optB88-vdW//rev-vdW-DF2 run on SiH3N(CH3)2* → SiH2N(CH3)2* + H* on Si-terminated C54-TiSi2(111) with 10.3 Cl/nm² preadsorbed, surface cell area 1.36 nm² (remark: the same calculation in rev-vdW-DF2 missed its lab check on clean surfaces' barriers; the surface itself rearranges; the layer rearranges into a lower form than its reference; it may split as it lands; the layer has a lower arrangement that the search missed; counts from the reactant's rearranged layer; the top may be too high, as its layer is in a higher form than the reactant's; may include a further rebuilding of the surface) finished: transition-state energy relative to the adsorbed reactant = 1.71 eV
ωB97X-D3(BJ) run on gas-phase oxidative addition Mo(EtCp)2 + NH3 → MoH(EtCp)2(NH2) finished: Hirshfeld charge on Mo in the product = 0.47 e
HSE run on vacancy on an O site near the interface of SiO2 with polar-face 4H-SiC (structure model 3), a-SiO2, 0.8 Å from interface 1 with the Si-terminated (0001) face of 4H-SiC, 2-Si-bonded site (remark: one site in one model; a metastable level; this method missed its lab check; includes rebonding) finished: vertical transition level for charge +2 to +1 above the VBM of 4H-SiC = 1.85 eV, energy gained by relaxing the defect in charge state +1 from the geometry of charge state +2 = 1.21 eV, configuration-coordinate difference ΔQ between the +2 and +1 charge states = 12.0 amu^½ Å
RPBE//rev-vdW-DF2 run on H atom transfer from adsorbed CH3CH(CH3)NH to the Al-terminated NiAl(100) surface, leaving CH3CH(CH3)N* (remark: not checked against measurements) finished: ΔE_rxn (species adsorbed separately) = 0.34 eV
HSE06 on r2SCAN geometries run on amorphous InGaZnO_x (In/Ga/Zn molar ratio 5/1/6), O atom (bonded to 1 In and 3 Zn; 3.04 Å from the defect) at an O vacancy holding one H (charge -1; as H on metal; the missing O was bonded to 3 In and 1 Zn; nearest metals Zn at 1.7 Å, In at 1.9 Å, In at 2.7 Å, Zn at 3.1 Å and In at 3.2 Å) (remark: such values missed their lab check; a learned potential made the glass; metals trap two of the electrons, and in HSE06 such forms are almost never as stable as charge +1) finished: ¹⁷O quadrupole coupling constant (C_Q) = -3.08 MHz
r2SCAN+rVV10 on r2SCAN geometries run on extra Mo atom in low-density amorphous SiO2, q = +1 e, averaged over the simulation cells (remark: not checked against measurements; the glass is a bond-switching model) finished: Em for migration 10 Å away from the lowest-energy site = 0.79 eV
r²SCAN run on lanthanum interstitial in hydrogenated SiCN glass, 21 at.% hydrogen, charge state +1, ground-state site in each structural model, averaged over models (remark: the glass is a bond-switching model; the guest binds to a flaw of the glass in some cells) finished: La Bader charge = 2.07 e, total magnetization = 0.0 μB
r²SCAN run on a-InGaZnO4, O atom (bonded to 1 In, 1 Ga and 1 Zn; 3.28 Å from the defect) at an O vacancy holding one H (charge -1; as H on metal; the missing O was bonded to 2 In, 1 Ga and 1 Zn; nearest metals In at 1.8 Å, Zn at 1.9 Å, Ga at 2.3 Å, In at 2.6 Å and Zn at 3.0 Å) (remark: such values missed their lab check; a learned potential made the glass; it may ionize in a larger cell; metals trap two of the electrons, and in HSE06 such forms are almost never as stable as charge +1) finished: ¹⁷O quadrupole coupling constant (C_Q) = 4.02 MHz, asymmetry ηQ of the quadrupole coupling tensor = 0.76
r²SCAN run on polar orthorhombic (Pca21) HfO2 with Si on 3.12% of the cation sites and Ti on 3.12% of the cation sites, stress-free, single Hf30SiTiO64 special quasirandom structure, collective polarization reversal through the Pbcm intermediate with oxygen crossing the cation planes (remark: not checked against measurements) finished: barrier height for polarization switching = 187.6 meV per formula unit, E_reversed − E_initial (dopants fixed in place) = 1.4 meV per formula unit, spontaneous polarisation along c, taken as half the switched charge = 76.5 μC/cm2
rev-vdW-DF2 on r2SCAN+rVV10 geometries run on organosilicate glass (SiCOH) with 25% of its bridges as Si-CH2-Si (Si32C16O48H32 model), reaction Si-C + HBr → Si-Br + H-C of one molecule with one Si-C bond, 1.87 Å bond selected for a low-energy activated complex, first shell of 2 O and 2 C for the attacked Si, 2 H and 2 Si for the leaving C, Si–C–neighbor angles 109°, 110°, 111° (remark: the same calculation in r2SCAN+rVV10 missed its lab check on reaction energies; the glass is a bond-switching model) finished: energy change on reaction, starting from the free gas and the gas-free glass (negative when favoured) = 0.11 eV
RPBE on rescaled rev-vdW-DF2 geometries run on substitutional Pd impurity at a lattice site 4.4 Å beneath the (110) surface of W (remark: the same calculation in rev-vdW-DF2 missed its lab check on pure metals) finished: E_sub (Pd replacing W, solid Pd and W as references) = 1.25 eV
harmonic transition-state theory on RPBE//rev-vdW-DF2 run on reaction HCOOH* → HCO* + OH* on Ir(211) precovered with 1.6 (MeCp) per nm², surface cell area 1.82 nm² (remark: any barrier to entering the layer is left out) finished: log₁₀ of the reaction probability per gas-surface collision at 300 °C, without blocking by the layer = -6.8
r2SCAN+rVV10 run on polar o-HfO2 with 6.25% of the cations replaced by Gd and 1.56% of the O sites left vacant as compensation, biaxially strained (-2%) (001) film, single Hf30Gd2O63 SQS, coherent polarization reversal by exchange of the polar and nonpolar spacer layers (remark: this method missed its lab check; real films switch at far lower fields) finished: forward-switching intrinsic Ec, from the steepest gradient of the energy–polarization path = 15.2 MV/cm, intrinsic coercive field for backward switching, from the steepest slope of the energy path = 10.5 MV/cm
rev-vdW-DF2 run on MoCl5 adsorbed on Si-terminated tetragonal MoSi2(112) precovered with 6.5 CH3 per nm², 1.24 nm² cell (remark: this method missed its lab check on clean surfaces; the surface itself rearranges; includes a transfer of charge that depends on the cell, and is probably overstated; it may split as it lands; the layer has a lower arrangement that the search missed; may include a further rebuilding of the surface) finished: adsorption energy E_ads (negative = bound) = -1.28 eV
HSE run on baddeleyite-type hafnium dioxide, pair made of substitutional Y on the Hf site and substitutional S on the O site, charge 0, spin 1/2, on the O site with 3 Hf at a mean 2.08 Å, about C1 symmetry, nucleus: Y with 6 O at 2.16 to 2.32 Å and 1 S at 2.90 Å, part of the defect, 2.9 Å from the atom with the most spin (remark: this charge is never the stable one) finished: net spin within the atom's Voronoi cell = 0.021 electrons, s contribution to the site's PAW-sphere spin magnetisation = 0.001 electrons, p contribution to the site's PAW-sphere spin magnetisation = 0.008 electrons, Nd↑ − Nd↓ in the atom's PAW sphere = 0.012 electrons, atomic f spin population ρf (PAW sphere) = 0.002 electrons
r2SCAN+rVV10 run on α-cristobalite SiO2(101) with 4.9 single silanols per nm², reaction O-Si(NCO)3* + H2O → O-Si(NCO)2(OH)* + HNCO (co-reactant's ligand exchange; following O-H* + Si(NCO)4 → O-Si(NCO)3* + HNCO; the grafted Si is bonded to one O of the surface), 1.63 nm² cell finished: highest occupied level of the slab relative to the vacuum level before the reaction = -7.89 eV, vacuum-referenced LUMO level of the slab prior to the reaction = -1.54 eV, change in outward electric dipole moment per cell on forming the activated complex from the unreacted surface = -0.44 e Å
HSE06 on r2SCAN geometries run on amorphous In-Ga-Zn oxide (In:Ga:Zn = 10:1:1), O atom (bonded to 4 In; 3.34 Å from the defect) at interstitial H (charge -1; as a hydroxyl; nearest metals In at 2.6 Å, In at 2.6 Å, In at 2.8 Å, In at 2.9 Å and Zn at 2.9 Å) (remark: such values missed their lab check; a learned potential made the glass; metals trap two of the electrons, and in HSE06 such forms are almost never as stable as charge +1; includes a lasting rearrangement of the glass) finished: ¹⁷O quadrupole coupling constant (C_Q) = 3.15 MHz
LAK on r2SCAN geometries run on a-In-Zn-O (cation ratio In:Zn = 5:1), In atom (bonded to 6 O at 2.07 to 2.28 Å), non-defective cell, melt-quench realization 3 (remark: such values missed their lab check, which had only other elements; a learned potential made the glass; the sign means little, as η is near 1) finished: ¹¹⁵In quadrupolar coupling constant C_Q = 144 MHz
r²SCAN run on N_O-H complex near the a-SiO2/a-InGaZnO4 interface, within non-crystalline InGaZnO4, 3.0 Å from interface no. 1 (remark: one site in one model; the passivant doesn't stay bonded at the defect; not checked against measurements) finished: H dissociation energy to interstitial H 6.0 Å into a-InGaZnO4, EF at the CBM of a-InGaZnO4 = 0.61 eV
r²SCAN run on InAs (indium(III) arsenide) (F-43m, #216), fully relaxed (001)[110] shear deformation finished: volumetric strain at a shear strain of 1.4% = 0.0 %, volumetric strain at a shear strain of 3.5% = 0.0 %, volumetric strain at a shear strain of 7% = 0.0 %, volumetric strain at a shear strain of 10.5% = -0.1 %, volumetric strain at a shear strain of 14% = -0.1 %, volumetric strain at a shear strain of 17.5% = -0.2 %
r²SCAN run on 4H-SiC (P63mc), Sc on Si's site next to interstitial O, 4H polytype, charge -1, on the Si site with 4 C at 1.88 to 1.89 Å and the C site with 4 Si at 1.89 Å, atom: Sc with 1 O at 2.00 Å and 5 C at 2.12 to 2.90 Å, part of the defect finished: ground-state q_Bader(Sc) = 1.72 e
r2SCAN+rVV10 run on clean (110) surface of InP, reaction Ga(C2H5)3(g) → Ga(C2H5)2* + C2H5* (dissociative adsorption; Ga(C2H5)2 goes to the P atom and C2H5 to the In atom) at two top atoms that face each other across a trough (bare In and bare P), 1.47 nm² surface cell finished: d_Ga-P (new bond, final state) = 2.39 Å, d_C-In (new bond, final state) = 2.26 Å
r2SCAN+rVV10 run on SrTiO3 (amorphous), reaction Ti-O + HF → Ti-F + H-O of one molecule with one Ti-O bond, at one 1.84 Å bond picked for a low product, with the attacked Ti bonded to 5 O, and the leaving O to 1 Ti and 4 Sr at angles of 89°, 95°, 105° and 159° to the bond, in the product (remark: a learned potential made the glass; other bonds change too; the molecule falls apart with no barrier; the attacked bond doesn't fully break) finished: Ti–O distance (attacked atom to leaving atom) = 2.29 Å, distance between the attacked Ti and the F of the molecule = 2.11 Å, distance d(F–H) between the molecule's F and the H being transferred = 3.15 Å, distance between the leaving O and the transferred H = 0.97 Å
binary-encounter-Bethe (BEB) theory on G0W0 levels//ωB97X-D3(BJ) run on gaseous Cu(OiPr), name: isopropoxocopper (remark: not checked against measurements) finished: electron-impact TICS at 10 eV = 0.241 Å², electron-impact TICS at 12 eV = 0.779 Å², electron-impact TICS at 15 eV = 2.21 Å², electron-impact TICS at 20 eV = 5.16 Å², electron-impact TICS at 30 eV = 9.47 Å², electron-impact TICS at 50 eV = 13.4 Å²
r2SCAN ΔSCF on r2SCAN+rVV10 geometries run on clean NiSi(010) slab (Miller indices referred to the Pnma cell with b shortest), Cl atom (in Cl3Nb; bonded to Nb, and to Ni of the surface) of reacted NbCl5 (split into Cl3Nb (on Ni and Si), Cl (on Si) and Cl (on Ni and Si)), coverage = 0.89/nm2 (remark: not checked against measurements; the thin slab distorts; the surface is metastable, as it has a lower form; other products may be lower) finished: ΔEB(Cl 2p3/2) + Φ(adsorbate-free surface), relative to the average over 5 Cl bonded to Nb in gaseous NbCl5 = -2.87 eV, initial-state part of the Cl 2p3/2 shift (relative to Cl bonded to Nb in gaseous NbCl5, a mean over 5 such atoms, after adding the adsorbate-free surface's work function) = -0.64 eV, final-state (screening) part of the Cl 2p3/2 shift (relative to Cl bonded to Nb in gaseous NbCl5, a mean over 5 such atoms, after adding the adsorbate-free surface's work function) = -2.23 eV
HSE06 on r2SCAN geometries run on crystalline BAs (F-43m) containing 3.12 Ge_B impurities per hundred B sites (1.1×10²¹ cm⁻³), periodic neutral impurities, r2SCAN lattice of the undoped host, spin-orbit coupling neglected (remark: this method missed its lab check) finished: rigid-band conductivity effective mass of the pure host at the same free-electron density = 0.368 m_0, unscreened Drude plasma frequency of the pure host with equivalent rigid-band electron doping = 2.07 eV
HSE06 on r2SCAN geometries run on a-Ga-Zn-O (cation ratio Ga:Zn = 1:1), Zn atom (neighbours O at 1.92, 1.98, 1.99 and 1.99 Å; nearest metal Zn at 2.97 Å; 4.12 Å from the defect) at an O vacancy holding one H (charge 0; as H on metal; the missing O was bonded to 2 Ga and 1 Zn; nearest metals Ga at 1.9 Å, Ga at 2.0 Å, Zn at 3.4 Å, Ga at 3.7 Å and Ga at 3.7 Å) (remark: not checked against measurements; a learned potential made the glass; the isotropic part lacks core polarization; this form is never the stable one in HSE06) finished: isotropic HFCC of ⁶⁷Zn = 7.8 MHz, smallest-magnitude principal value of the ⁶⁷Zn hyperfine tensor = 7.5 MHz, principal value of A(⁶⁷Zn) with the second-largest magnitude = 7.7 MHz, largest-magnitude ⁶⁷Zn A-tensor principal component = 8.3 MHz
harmonic transition-state theory on r2SCAN+rVV10//rev-vdW-DF2 run on surface reaction OCFO_ads → CFO_ads + O_ads on single-crystal Cu(111) (remark: the same calculation in rev-vdW-DF2 missed its lab check on barriers) finished: log10 of the forward rate constant in s⁻¹ at 200 °C = -7.5, log10 of the forward rate constant in s⁻¹ at 300 °C = -4.0, log10 of the forward rate constant in s⁻¹ at 400 °C = -1.5, log₁₀(k_−1/s⁻¹), reverse step, per site with θ = 1 for each reacting adsorbate, T = 300 °C = 6.1
r2SCAN with a full core hole run on amorphous InGaZnO_x (In/Ga/Zn molar ratio 2/1/3), O atom (neighbours Zn at 1.86 Å (which has 3 O), In at 2.15 Å (6 O), In at 2.17 Å (6 O), In at 2.31 Å (5 O); 2.54 Å from the defect) at an O vacancy (charge 0; the missing O was bonded to 2 In, 1 Ga and 1 Zn; nearest metals Ga at 1.7 Å, In at 2.1 Å, In at 2.4 Å, Zn at 2.7 Å and Zn at 2.9 Å) (remark: such values missed their lab check; a learned potential made the glass; it may ionize in a larger cell) finished: shift in the O K-edge absorption threshold with respect to the same atom without the defect = -0.23 eV, O K-edge XAS centroid shift vs. the same atom in the defect-free structure = -0.21 eV
r2SCAN+rVV10 run on GeS2 (amorphous), reaction S-S + HCl → S-Cl + H-S of one molecule with one S-S bond, at a single 2.05 Å bond chosen to give a low transition state, with the attacked S bonded to 1 S and 1 Ge and the departing S bonded to 1 S and 1 Ge at 100° to the bond (remark: a learned potential made the glass) finished: zero-point energy correction to the pre-reaction complex energy (relative to the free gas and the empty glass) = 0.04 eV
harmonic transition-state theory on rev-vdW-DF2 run on HCHO* → HCO* + H*, Ru(0001), 1.9 chd nm⁻² precoverage, 1.59 nm² cell, chd: 1,3-cyclohexadiene (remark: this method missed its lab check on clean surfaces' barriers; any barrier to entering the layer is left out) finished: log₁₀ of the reaction probability per gas-surface collision at 300 °C, without blocking by the layer = 0.0
HSE run on OH-treated Ga dangling bond (N3 back-bonded) near the SiO2/GaN interface on the polar faces, 0.6 Å from the SiO2/Ga-face GaN(0001) interface (interface 1), on the GaN side (remark: one site in one model; one charge is only metastable; a lower structure may be missing; the passivant also bonds to other atoms; its depth differs with its charge; this method missed its lab check) finished: +2/0 CTL relative to the GaN VBM = -0.01 eV